Crystal & Space group & Functional & Enthalpy of formation [eV per atom] \\
\hline
Yb3SiO & Pnma & r2SCAN+rVV10 & -1.69 \\